the gas-phase dissociative electron attachment e⁻ + WH2Cl3 → WHCl3 + H⁻
functional: ωB97M-V//ωB97X-D3(BJ)
remark: not checked against measurements; a structure keeps a stray imaginary mode
E_th (thermochemical, 0 K): 1.36 eV

dissociative electron ionisation of an isolated WF2Cl2 molecule into WFCl2⁺, atomic fluorine and 2 outgoing electrons
functional: CCSD(T)//ωB97X-D3(BJ)
remark: not checked against measurements; a ground state's spin is unsure
E_th (thermochemical, 0 K): 13.26 eV

WBr4⁻ + O dissociation channel of electron attachment to an isolated WOBr4 molecule
functional: r2SCAN-D4//ωB97X-D3(BJ)
remark: not checked against measurements
E_th (thermochemical, 0 K): 4.07 eV

gas-phase dissociative ionization e⁻ + GaMe(tBu) → GaMe⁺ + tBu + 2 e⁻
functional: B2GP-PLYP-D3(BJ)//ωB97X-D3(BJ)
remark: not checked against measurements
E_th (thermochemical, 0 K): 8.76 eV

gas-phase ionizing electron–Sn(OAc)2 collision yielding Sn(OAc) + OAc⁺ + 2e (fragment ion rearranged)
functional: PBE0-D3(BJ)//ωB97X-D3(BJ)
remark: not checked against measurements
E_th (thermochemical, 0 K): 11.85 eV

gas-phase dissociative electron attachment e⁻ + LaCl2(SMe) → LaCl2 + SMe⁻
functional: PBE0-D3(BJ)//ωB97X-D3(BJ)
remark: not checked against measurements
E_th (thermochemical, 0 K): 1.97 eV

gas-phase dissociative electron attachment e⁻ + Hf(NMe2)2(OiPr) → Hf(NMe2)(OiPr) + NMe2⁻
functional: PBE0-D3(BJ)//ωB97X-D3(BJ)
remark: not checked against measurements
E_th (thermochemical, 0 K): 3.35 eV

dissociative attachment process e + GeF2I2 → I⁻ + GeF2I in the gas phase
functional: ωB97M-V//ωB97X-D3(BJ)
remark: not checked against measurements
E_th (thermochemical, 0 K): -0.51 eV

the gas-phase dissociative electron attachment e⁻ + Ga(vinyl) → Ga⁻ + C2H3
functional: PBE0-D3(BJ)//ωB97X-D3(BJ)
remark: not checked against measurements; an atom's spin-orbit lowering may be too small
E_th (thermochemical, 0 K): 2.62 eV

the gas-phase dissociative electron attachment e⁻ + PH2(NH2) → PH2 + NH2⁻
functional: CCSD(T)//ωB97X-D3(BJ)
remark: not checked against measurements
E_th (thermochemical, 0 K): 2.44 eV

gas-phase dissociative ionization e⁻ + CoCp(CNMe) → Co(CNMe)⁺ + Cp + 2 e⁻, CNMe: methyl isocyanide
functional: ωB97M-V//ωB97X-D3(BJ)
remark: not checked against measurements
E_th (thermochemical, 0 K): 9.29 eV

gas-phase reaction e + ZnBrI → ZnBr + I⁺ + 2e
functional: CCSD(T)//ωB97X-D3(BJ)
remark: not checked against measurements
E_th (thermochemical, 0 K): 13.52 eV

dissociative electron ionisation of an isolated CoOBr molecule into CoO⁺, atomic bromine and 2 outgoing electrons
functional: ωB97M-V//ωB97X-D3(BJ)
remark: not checked against measurements
E_th (thermochemical, 0 K): 12.00 eV

TiCl2Br⁻ + Br dissociation channel of electron attachment to an isolated TiCl2Br2 molecule
functional: PBE0-D3(BJ)//ωB97X-D3(BJ)
remark: not checked against measurements
E_th (thermochemical, 0 K): 1.03 eV

fragmentation of gaseous TaO(OH)3 into TaO(OH)2 and OH⁻ upon electron capture
functional: PBE0-D3(BJ)//ωB97X-D3(BJ)
remark: not checked against measurements
E_th (thermochemical, 0 K): 3.81 eV

gas-phase ion-pair formation e⁻ + GaF3(thf) → GaF2(thf)⁺ + F⁻ + e⁻, thf: tetrahydrofuran
functional: r2SCAN-D4//ωB97X-D3(BJ)
remark: not checked against measurements
E_th (thermochemical, 0 K): 9.10 eV

the gas-phase dissociative ionization e⁻ + NClBr2 → NBr2⁺ + Cl + 2 e⁻
functional: CCSD(T)//ωB97X-D3(BJ)
remark: not checked against measurements
E_th (thermochemical, 0 K): 11.10 eV

gas-phase reaction e + GaH3(OH2) → GaH2(OH2) + H⁺ + 2e
functional: B2GP-PLYP-D3(BJ)//ωB97X-D3(BJ)
remark: not checked against measurements
E_th (thermochemical, 0 K): 17.02 eV

gas-phase ion-pair formation e⁻ + Rh(hfac)(CO) → Rh(CO)⁺ + hfac⁻ + e⁻, hfac: hexafluoroacetylacetonato
functional: ωB97M-V//ωB97X-D3(BJ)
remark: not checked against measurements
E_th (thermochemical, 0 K): 7.26 eV

electron-impact fragmentation of GeH2 gas into the cation GeH⁺ and the atomic anion H⁻
functional: CCSD(T)//ωB97X-D3(BJ)
remark: not checked against measurements
E_th (thermochemical, 0 K): 9.97 eV

gas-phase dissociative ionization e⁻ + Mo(MeCp)(CO)2 → Mo(MeCp)(CO) + CO⁺ + 2 e⁻
functional: r2SCAN-D4//ωB97X-D3(BJ)
remark: not checked against measurements; a ground state's spin is unsure
E_th (thermochemical, 0 K): 16.22 eV

gas-phase dissociative ionization e⁻ + AcOEt → CH3C(O)OCH2 + CH3⁺ + 2 e⁻, parent molecule: ethyl acetate
functional: B2GP-PLYP-D3(BJ)//ωB97X-D3(BJ)
remark: this method's mean absolute error is over its lab check's limit; a structure keeps a stray imaginary mode
E_th (thermochemical, 0 K): 13.47 eV

the gas-phase dissociative electron attachment e⁻ + Zr(NEtMe)2 → Zr(NEtMe)⁻ + NEtMe
functional: ωB97M-V//ωB97X-D3(BJ)
remark: not checked against measurements; a ground state's spin is unsure; spin-contaminated
E_th (thermochemical, 0 K): 3.34 eV

the gas-phase dissociative ionization e⁻ + PdOCl → PdO⁺ + Cl + 2 e⁻
functional: PBE0-D3(BJ)//ωB97X-D3(BJ)
remark: not checked against measurements
E_th (thermochemical, 0 K): 11.97 eV